Q: What does PET-OMat-S+D3(BJ) (machine-learned potential) give for a substitutional Ca impurity at the Sr site (CaSr) (site 2 of 2) in Sr2GeS4 (P21/m) (1 in 8)?
A: The energy of substitution is 0.45 eV.

Q: What does PET-OMat-S (machine-learned potential) give for a substitutional Cl impurity at the S site (ClS) (site 2 of 3) in Sn2Hf3S3Se7 (P3m1) (1 in 9) (remark: doubtful: it includes the strain energy of another functional's geometry)?
A: The energy of substitution is -0.24 eV.

Q: What does PET-MAD-S 1.6 (machine-learned potential) give for a substitutional As impurity at the Se site (AsSe) (site 2 of 2) in ordered In0.5Al0.5Se (Cc) (1 in 16) (remark: doubtful: it relaxed to a cell whose proportions differ from the given one's by over 8%)?
A: The energy of substitution is 1.33 eV.

Q: What does SevenNet-l3i5 (machine-learned potential) give for Pb substituting for Ga (next to 4 As) in GaAlAsSb (R3m) (1 in 8)?
A: The energy of substitution is 0.81 eV.

Q: What does DFT-r2SCAN give for a substitutional P impurity at the N site (PN) in Mo2CrCN2 (P-6m2) (1 in 8) (remark: doubtful: the cells may be in different spin or electronic states, so their differences needn't come from the stated change)?
A: The energy of substitution is 0.67 eV.

Q: What does r²SCAN+rVV10 give for a substitutional Pb impurity at the Ga site (PbGa) (site 4 of 4) in ordered GaSe0.25S0.75 (C2/m) (1 in 24)?
A: The energy of substitution is 2.12 eV.

Task: estimate the rVV10 result for Br substituting for S in Sb2SSe2 (R3m) (1 in 7).
Answer: energy of substitution -0.22 eV

Task: estimate the DFT-r2SCAN result for a substitutional W impurity at the Sc site (WSc) (site 2 of 3) in Sc3Se2 (Pnma) (1 in 24).
Answer: energy of substitution 3.46 eV

Q: What does DFT-HSE06 give for a substitutional Zn impurity at the Au site (ZnAu) (site 2 of 4) in Au9PdPt2 (P4/mmm) (1 in 18)?
A: The energy of substitution is -1.31 eV.

Q: What does DFT-PBEsol give for a substitutional Se impurity at the I site (SeI) in Sr2RbO6I (R-3) (1 in 4)?
A: The energy of substitution is 1.00 eV.

Q: What does DFT-r2SCAN give for a substitutional Pd impurity at the Ir site (PdIr) in IrCa6Sr2 (Fm-3m) (1 in 4)?
A: The energy of substitution is -0.23 eV.

Q: What does DFT-PBEsol give for Sb substituting for As (next to 1 As and 3 Re) in Re3As7 (Im-3m) (1 in 28)?
A: The energy of substitution is 0.48 eV.

Task: estimate the DFT-PBEsol result for a substitutional Tl impurity at the Al site (TlAl) (site 2 of 3) in Al4Cu3PtLa2 (P-4m2) (1 in 16).
Answer: energy of substitution 0.72 eV

Q: What does DFT-PBEsol give for a substitutional Cr impurity at the Al site (CrAl) (6-fold site) in theta-alumina (C2/m) (1 in 12)?
A: The energy of substitution is 2.99 eV.

Q: What does DFT-r2SCAN give for a substitutional Ga impurity at the B site (GaB) in BN (boron nitride) (F-43m) (1 in 27)?
A: The energy of substitution is 4.85 eV.

Task: estimate the DFT-PBEsol result for a substitutional Ir impurity at the Si site (IrSi) in SiC2N4 (Pn-3m) (1 in 8).
Answer: energy of substitution 8.10 eV